At the HSE06 level, N migration by the vacancy mechanism in bixbyite In2O3 [Ia-3] (path: the lowest for long-range travel, on O's site, paired with a vacancy of O, charge +1) (remark: a rival form or path lies close; not checked against measurements) shows a lowest principal value of the saddle's elastic dipole less the ground state's orientation average (positive if it expands the crystal) of 1.5 eV, a middle principal value of the saddle's elastic dipole less the ground state's orientation average (positive if it expands the crystal) of 4.4 eV and a highest principal value of the saddle's elastic dipole less the ground state's orientation average (positive if it expands the crystal) of 8.4 eV.